DFT results

## Cu [Fm-3m], free-standing 0.76 nm thick (110) film, 6 atomic layers, with 5.5 H atoms/nm² adsorbed in an ordered layer on the top face, 300 K, current along [001]
DFT (r2SCAN) results
remark: not checked against measurements
width-normalized ballistic conductance: 7.24 G₀/nm
ballistic Landauer conductance per cross-sectional area G/A: 0.739 ×10¹⁵ S/m²
(G_bal/A)/(G_bal/A)_bulk: 0.668
conductivity normalised by its bulk value at the same constant τ: 0.586
ballistic conductance normalised by that of the bare film for the same transport direction: 0.704

## elemental silicon (Si), substitutional Y, lowest formation energy configuration for each q
hybrid DFT (HSE06) results
remark: a doubtful electronic state
ΔEf (q = +1, EF = E_VBM) at a hydrostatic volume change ΔV/V0 = -1.5%: 94 meV
ΔEf (q = +1, EF = E_VBM) at a hydrostatic volume change ΔV/V0 = +1.5%: -108 meV
formation energy relative to the unstrained crystal at -2% biaxial strain in the (001) plane, most stable orientation, defect charge +1, Fermi energy at the valence band edge: 135 meV
formation energy relative to the unstrained crystal at +2% biaxial strain in the (001) plane, most stable orientation, defect charge +1, Fermi energy at the valence band edge: -187 meV
formation energy at -1% strain under [110] uniaxial stress relative to the unstrained crystal, charge state +1, energetically most favourable orientation, Fermi level at the valence band maximum: 90 meV
formation energy at +1% strain under [110] uniaxial stress relative to the unstrained crystal, charge state +1, energetically most favourable orientation, Fermi level at the valence band maximum: -69 meV

## aluminium (Al) [Fm-3m], decohesion at a (111) layer of cobalt atoms substituting for aluminum, Co areal density 3.63 nm⁻², i.e. 1 per 4 in-plane primitive cells, uncharged cell, interlayer spacing 2.30 Å at the cut
PBEsol on rescaled r2SCAN geometries results
remark: not checked against measurements; may be of another magnetic state
relaxed cleavage energy (sum over both faces): 2.16 J/m²

## amorphous form of InGaZnO₄, 24 Ga atoms, pristine structure from quench run 5
r2SCAN with semicore states results
remark: such values missed their lab check; a learned potential made the glass
⁷¹Ga C_Q magnitude averaged over all sites: 18.2 MHz
average absolute ⁷¹Ga NQCC (C_Q) across the 18 sites bonded to 4 O atoms: 18.0 MHz
average absolute ⁷¹Ga NQCC (C_Q) across the 5 sites bonded to 5 O atoms: 20.5 MHz

## calcium-doped TiO₂ anatase (1 Ca in place of titanium and 1 vacant oxygen site in 16 formula units), lowest-energy configuration found, relaxed to zero stress, space group P1, parent anatase axes with a ≤ b, single domain at 0 K and constant strain
DFT-PBEsol results
remark: the same calculation in r2SCAN+rVV10 missed its lab check; functionals give different space groups; the cell is polar, so this may be a frozen ferroelectric's response
mean zero-frequency dielectric permittivity ε(0): 48.4
a-axis static dielectric constant: 62.9
static dielectric constant along b: 55.8
εc(0): 26.6

## the aqueous equilibrium [SiO2(OH)2]²⁻ + C3H6O3 ⇌ [SiO(C3H4O3)(OH)2]²⁻ + H2O, ligand, in any protonation state: L-lactate
ωB97M-V/SMD//B3LYP-D4 with 12 explicit outer waters plus a DLPNO-CCSD(T) correction found without them results
remark: not checked against measurements, and ωB97M-V/SMD's mean absolute error on binding constants is 1.8 log units
log10 equilibrium constant (25 °C): 7.1

## an antiparallel bilayer of PtSe2 on HfS2 in AbC BaC stacking, sites lettered from the bottom, anions in capitals, strained to a common lattice
optB86b-vdW results
remark: not checked against measurements
vacuum-aligned VBM (upper-side vacuum): -5.711 eV
conduction-band minimum (CBM) measured from the upper-surface vacuum level: -5.370 eV

## hydrogen-covered Si(001)-(2×1) surface, apart from the reaction site, with one germanium atom directly underneath that site, reaction SiHCl3(g) → SiHCl2* + Cl* (dissociative adsorption) at the two atoms of one dimer (bare Si and bare Si), lateral cell area of 2.36 nm²
rev-vdW-DF2//r2SCAN+rVV10 results
remark: r2SCAN+rVV10 missed its lab check on barriers
Ea from the adsorbed state: 0.19 eV
apparent barrier referenced to separated reactants: -0.16 eV
reverse barrier: 2.10 eV
overall energy barrier (largest rise from any state to a later one): 0.19 eV

## tetragonal tungsten silicide [I4/mmm], r2SCAN lattice parameters and atomic positions
r2SCAN + Boltzmann transport with a constant relaxation time results
remark: this method missed its lab check on Hall coefficients for a constant mean free path
ordinary low-field Hall coefficient RH for B ∥ a at 295 K (negative for electrons): -8.80 ×10⁻¹⁰ m³/C
low-field ordinary RH (295 K, H ∥ c): 37.6 ×10⁻¹⁰ m³/C
low-field ordinary Hall constant at 295 K, averaged over field directions (positive if hole-like): 6.66 ×10⁻¹⁰ m³/C

## AlMe3 adsorbed on fluorinated anatase TiO2(001), with 4.7 terminal F per nm², coverage 0.78 per nm², reacted: split into AlCH3 (on F and O) and C2H6 (unbound), 2 Al-C bonds opened and 1 C-C bond formed
rev-vdW-DF2//r2SCAN+rVV10 results
remark: not checked against measurements; electrons probably enter the slab's conduction band, so it's sensitive to the cell and method; the real surface's reconstruction is left out; counts from the monomer, though the vapour can be largely dimers; other products may be lower
reactive adsorption energy from the gas (negative if exothermic): -2.76 eV

## Si dangling bond (backed by two Si and one O) with P in place of the Si near the interface of HfO2/SiO2 on Si(001), depth 0.6 Å in the Si, upper (001) face against SiO₂, interface 1
HISS results
remark: one site in one model; not checked against measurements
passivation reaction energy (negative if exothermic) exchanging atoms with black P and Si (Fermi level at mid-gap of Si): -0.36 eV

## MoF₄ + O⁺ dissociation channel of isolated MoOF₄⁺
ωB97M-V//ωB97X-D3(BJ) results
remark: not checked against measurements
dissociation energy at 0 K: 6.11 eV